First-principles data

| formula | space group | system | functional | remark | result |
|---|---|---|---|---|---|
| interstitial hydrogen in amorphous indium germanium oxide (In:Ge = 5:1) | - | charge +1, as a hydroxyl whose O is bonded to Ge at 2.05 Å, In at 2.21 Å, In at 2.24 Å, with the next O 1.74 Å from H | DFT-r2SCAN | a learned potential made the glass; this method's wavenumbers just missed their lab check | harmonic O-H stretch wavenumber 3102 cm-1; O-H bond length 0.996 Å; Bader charge of H 0.62 e |
| one H2O molecule on suspended monolayer 1H-MoS2 with a single-ring hole, three Mo and three S columns in top view removed | - | - | r2SCAN+rVV10 | the empty sheet may be in a higher spin state; the gas bonds to the opening on its way, and may stay there; the molecule can also react with the sheet | zero-point correction to the energy relative to the free gas (at the transition state for passing through) 0.060 eV |
| gaseous GaMe(OtBu) | - | name: (tert-butoxo)(methyl)gallium | binary-encounter-Bethe (BEB) theory on G0W0 levels//ωB97X-D3(BJ) | not checked against measurements | electron energy at the peak of the ionization cross section 75 eV |
| metathesis reaction ReCl5 + SiH2Cl2 → ReHCl4 + SiHCl3 in the gas phase | - | - | ωB97X-D3(BJ) | - | Re-H distance (new bond in the first product) 1.63 Å; Re-H Mayer bond order (new bond in the first product) 0.94; Hirshfeld charge on the Re in the first product 0.43 e; Si-Cl distance (new bond in the second product) 2.03 Å; Si-Cl Mayer bond order (new bond in the second product) 1.22; Hirshfeld charge on the Si in the second product 0.35 e |
| monoclinic ZrO2 | P2_1/c, No. 14 | Pt(Zr), charge +2, spin 1, about C1 symmetry, nucleus: Pt with 6 O at 1.93 to 1.98 Å, part of the defect, 1.96 Å from the atom with the most spin | DFT-HSE06 | a lower, rearranged state exists | net spin on the atom (in its Voronoi cell) 0.541 electrons; net p spin on the atom (in its PAW sphere) 0.001 electrons; net d spin on the atom (in its PAW sphere) 0.535 electrons |
| Si-Ge bond oxidation in an aqueous medium with H2O2 as the oxidizing agent (SiGe represented by a Si(GeH3)(OH)2-GeH3 cluster) | - | 4 further explicit waters, etchant at 1 mol/L, multistep oxidation | PBE0-D3(BJ)/SMD//B3LYP-D4 | this method missed its lab check; the change with temperature is unreliable; ωB97M-V's barriers for Ge and SiGe are far above those from measured etch rates | log10 of the Eyring rate per bond in s⁻¹ (80 °C, 1 mol/L of etchant) 1.5 |
| intermediate local minimum on the potential energy surface of the gas-phase protolysis Mo(CH2CHCH2)4 + HI → Mo(CH2CHCH2)3I + CH3CHCH2 | - | singlet, whose only reacting bonds are the old Mo-C and the new H-C | ωB97X-D3(BJ) | - | entropy at 298 K and 1 bar relative to the separated reactants -125.9 J/(mol K); Mo-H distance (additional bond between the two reactants) 2.11 Å; Mo-H Mayer bond order (additional bond between the two reactants) 0.18; total Hirshfeld charge on the first reactant's atoms 0.62 e |
| CO2* → CO* + O* over Rh(211) with a CO precoverage of 9.4 per nm² | - | 1.07 nm² cell | r2SCAN+rVV10//rev-vdW-DF2 | not checked against measurements; the slab's lower magnetic state isn't used | reaction energy (each species adsorbed separately) 0.16 eV |
| the reaction cyclo[CCH2CH2CCHCH2CHCH]* → cyclo[CCCH2CH2CCHCH2CH]* + H* on Ir(100) | - | - | rev-vdW-DF2 | - | C-H distance in the transition state (breaking bond) 1.47 Å; magnitude of the transition state's imaginary frequency (rigid slab) 737 cm-1; net Bader charge on the adsorbate in the transition state -0.50 e; zero-point correction to the forward barrier -0.09 eV |
| dissociation of adsorbed HCOOH into adsorbed HCOO and H on Mo(321) with 1.2 preadsorbed ethylbenzene molecules per nm² | - | 1.67 nm² cell, PhEt: ethylbenzene | r2SCAN+rVV10//rev-vdW-DF2 | the same calculation in rev-vdW-DF2 missed its lab check on clean surfaces' barriers | activation barrier from the adsorbed reactant 0.56 eV; reverse activation barrier from the separately adsorbed products 1.97 eV |
| Mo2C | Pbcn, No. 60 | rhodium hopping between interstitial positions, axes a < c < b | RPBE on r2SCAN geometries | not checked against measurements | migration barrier (along [001]) 0.97 eV; migration barrier (in all three dimensions) 1.48 eV; solution energy at the highest saddle (against bulk Rh) 5.84 eV |
| zinc-blende ZnSe | - | Re(Zn) | DFT-r2SCAN | this charge state isn't settled | Bader charge of the Re atom (defect charge 0) 0.73 e |
| ordered Hf0.5Zr0.5O2 | Pc, No. 7 | Mg(Hf), polar orthorhombic phase, Hf and Zr in alternate (001) planes, charge -1, C1 symmetry | PBEsol at r2SCAN's lattice | - | mean distance from Mg to 5 O neighbours (for the defect's Mg) 2.143 Å |
| zinc in place of an zirconium atom in amorphous Cu50Zr50 | - | mean over sites | RPBE on r2SCAN geometries | not checked against measurements; a learned potential made the glass; only 1 site gave a value | substitution energy (against bulk Zn and bulk Zr) 0.10 eV |
| gallium silicate model compound Si(OH)3-OGa(OH)2(H2O) undergoing Si–O cleavage by HF2⁻ in aqueous medium | - | 3 further explicit waters, etchant at 1 mol/L, associative path | ωB97M-V/SMD//B3LYP-D4 | this method missed its lab check; the metal has fewer neighbors than in many solids, so may react far more easily than its film; the metal may hold too few waters; forms with a further bridge, which can be much lower, were left out | gas-phase electronic part of the Gibbs energy barrier at 25 °C 51.6 kJ/mol; continuum solvation part of the Gibbs energy barrier at 25 °C 13.9 kJ/mol; zero-point part of the Gibbs energy barrier at 25 °C -19.5 kJ/mol; thermal enthalpy part of the Gibbs energy barrier at 25 °C 0.5 kJ/mol; entropic (-TΔS) part of the Gibbs energy barrier at 25 °C -2.1 kJ/mol |
| free-standing (101) slab of tetragonal (P42/nmc) HfO2 with 6 cation layers | - | indexed on a 3.6 × 3.6 × 5.2 Å cell, with 2 H2O taken up on each face, doped with 2 Al for Hf and 1 O vacancy per 45 Å² cell, dopants in the outermost cation layer at the face with the lower vacuum level before doping | r2SCAN on r2SCAN+rVV10 geometries | not checked against measurements; includes the doped film's leaving its phase; sensitive to the arrangement of H | change on doping in the vacuum-level step (face with the higher vacuum level before doping minus face with the lower vacuum level before doping) 1.90 eV |
| regular Hf–O bond near the HfO2/Si(001) interface | - | 1.7 Å into the amorphous HfO2 from interface 1, the upper (001) face of Si against HfO2, total charge 0, reaction: Hf-O + NH3 → Hf-NH2 + H-O | RPBE | one path at one site in one model; the bonds that change differ from those named; not checked against measurements | energy of the initial state relative to the neutral site alone and NH3 in the gas 1.83 eV; energy of the transition state relative to the neutral site alone and NH3 in the gas 3.44 eV; energy of the final state relative to the neutral site alone and NH3 in the gas 2.96 eV |
| SiO2(101) surface (α-cristobalite) bearing 4.9 OH/nm² as single silanols | - | reaction O-SnCl* + Sb(SiMe3)3 → O-Sn(Sb(SiMe3)2)* + SiMe3Cl (ligand swap with a co-reactant; following O-H* + SnCl2 → O-SnCl* + HCl; the grafted Sn is bonded to one O and one OH of the surface), 1.63 nm² cell | r2SCAN+rVV10 | - | Bader charge of the reacting Sn atom at the transition state 1.14 e; Bader charge of the reacting Cl atom at the transition state -0.70 e; Bader charge of the reacting Sb atom at the transition state -0.54 e; Bader charge of the reacting Si atom at the transition state 2.61 e |
| a-In-Zn-O (cation ratio In:Zn = 2:1) | - | O atom (neighbours In at 2.11 Å (which has 5 O), In at 2.15 Å (6 O), In at 2.26 Å (6 O); 2.81 Å from the defect) at an O vacancy with one H 2.5 Å away (charge -1; as H on metal; the missing O was bonded to 4 In; the metals nearest to the vacant site are In at 1.6 Å, In at 1.9 Å, In at 2.4 Å, In at 2.6 Å and Zn at 3.6 Å) | HSE06 ΔSCF on r2SCAN geometries | not checked against measurements; a learned potential made the glass; it may ionize in a larger cell; metals trap two of the electrons, and in HSE06 such forms are almost never as stable as charge +1; without the cell's charged background, about 0.2 eV higher per unit of positive charge | core-level O 1s binding-energy shift (relative to its element's mean in the defect-free film) -0.79 eV |
| diamond cubic Si | - | Bi(Si)–Si(i) complex, net spin 1 μB at charge +2 and 0 μB at charge +1, in a metastable form at charge +1 | DFT-r2SCAN | one charge is never the lowest (negative U); it has rearranged away from the named sites; the pair isn't bound at some charges; such energies were too low in their lab check | vertical emission energy if radiative (electron capture at charge +2) 0.42 eV; vertical photoionization energy (hole release from charge +2) 0.36 eV |
| ferroelectric orthorhombic HfO2 | - | Sr(Hf)–V(O) complex, charge +1, spin 1/2, on the O site with 3 Hf at a mean 2.10 Å, about C1 symmetry | DFT-HSE06 | this charge is never the stable one; the electron may be partly the host's own | net spin on all the Hf atoms -0.03 electrons; net spin on all the O atoms 1.02 electrons; net spin on all the Sr atoms 0.01 electrons |
| YAl3N4 | Cm, No. 8 | Br(N), an ordered alloy, on the 2a site with 4 Al neighbours at a mean 2.02 Å, in the growth that favours it most, with chemical potentials relative to the elements of -2.6 eV for Br and -2.89 eV for N | r2SCAN with HSE06 band edges | a lower state may be missing; the host itself is unstable; the chemical potentials are unsure; not converged with the cell's size; not checked against measurements | formation energy with Fermi level at valence band top (charge +2) -3.77 eV; formation energy with Fermi level in mid gap -0.06 eV |
| a-Ga-Zn-O (cation ratio Ga:Zn = 1:5) | - | O atom (bonded to 4 Zn at 2.01 to 2.06 Å), defect-free, quenched sample 4 | LAK on r2SCAN geometries | such values missed their lab check; a learned potential made the glass | quadrupole coupling C_Q of ¹⁷O -1.86 MHz |
| ZrC | Fm-3m, No. 225 | tungsten hopping between interstitial positions | DFT-r2SCAN | - | Bader charge of W (in the lowest state) 1.14 e; magnetic moment of W (in the lowest state) 0 μB; relaxation volume (in the lowest state) 28.7 Å³; shortest W-C distance (in the lowest state) 1.98 Å; shortest W-Zr distance (in the lowest state) 2.52 Å |
| ordered In0.25Al0.75As | P-43m, No. 215 | Ru(Al), an ordered alloy | DD-RSH-CAM | - | distance from the Ru atom to its nearest neighbour, As (charge +1) 2.37 Å; displacement of the Ru atom from the lattice site (charge +1) 0.01 Å; distance from the Ru atom to its nearest neighbour, As (charge 0) 2.41 Å; displacement of the Ru atom from the lattice site (charge 0) 0.04 Å; distance from the Ru atom to its nearest neighbour, As (charge -1) 2.45 Å; displacement of the Ru atom from the lattice site (charge -1) 0.00 Å |
| one HF molecule on free-standing graphene with a four-atom hole (one C and its three neighbours) | - | - | RPBE-D3(0) on r2SCAN+rVV10 geometries | r2SCAN+rVV10 missed its lab check on the few such cases measured | adsorption energy (in its physisorption well, negative if bound) -0.166 eV |
| O vacancy close to the Ge(001)/HfO2 interface | - | 2.4 Å into the amorphous HfO2 from interface 1, the upper (001) face of Ge against HfO2, total charge +1, reaction: H in the O vacancy → the vacancy + H on a nearby anion | DFT-r2SCAN | one path at one site in one model; not checked against measurements | reaction energy (final less initial state) -0.53 eV |
| wurtzite GaN | P6_3mc, No. 186 | B(Ga)–Be(Ga) complex, net spin 1 μB at charge 0 and 0 μB at charge -1 | HISS | the pair isn't bound at some charges; such values missed their lab check | effective phonon energy (charge 0, along the 0/-1 configuration coordinate) 42 meV; relaxation energy (charge -1, from the geometry of charge 0) 1.07 eV; Huang Rhys factor (charge -1, from the geometry of charge 0) 26; effective phonon energy (charge -1, along the 0/-1 configuration coordinate) 38 meV; emission width at 0 K (electron capture at charge 0) 0.45 eV |
| HfO2/SiO2 on Si(110) | - | O atom (bonded to 1 H at 0.97 Å and 2 Hf at 2.15 to 2.26 Å; bonded to the added H; 4.7 Å into the amorphous HfO2 from the SiO2/HfO2 interface nearest the channel's lower face) at interstitial H (charge +1; 5.2 Å into the amorphous HfO2 from the SiO2/HfO2 interface nearest the channel's lower face) in a stack | DFT-HSE06 | one small model of the interface; includes a wider rearrangement of the stack | intrinsic-atomic-orbital (IAO) charge of O (ground state) -0.81 e |
| amorphous In-Ga-Zn oxide (In:Ga:Zn = 1:4:1) | - | Ga atom (with a share of the trapped electrons; neighbours O at 1.88, 1.89 and 2.01 Å; nearest metal Ga at 2.43 Å; 1.48 Å from the defect) at an O vacancy (charge 0; the missing O was bonded to 3 Ga; nearest metals Ga at 1.5 Å, Ga at 1.6 Å, Ga at 2.6 Å, Ga at 3.5 Å and Zn at 3.5 Å) | r2SCAN ΔSCF | not checked against measurements; a learned potential made the glass | core-level Ga 2p binding-energy shift (relative to its element's mean in the defect-free film) -0.42 eV |
| TiSi | Pnma | dissolved Mn, rich limits set by the pure elements or spontaneous vacancies, ignoring other compounds | DFT-r2SCAN | not checked against measurements | equilibrium activation energy of diffusion as an interstitial, from its most stable site (Ti-rich) 4.13 eV; equilibrium activation energy of diffusion as an interstitial, from its most stable site (Si-rich) 4.47 eV |
| InMe3 adsorbed on Co(0001), with a full layer of H in fcc hollows | - | coverage 1.19 per nm², intact | r2SCAN+rVV10 | - | net Bader charge on the adsorbate -0.01 e; work function change on adsorption 0.06 eV; magnitude of the adsorbate's Hirshfeld spin moment 0.00 μB |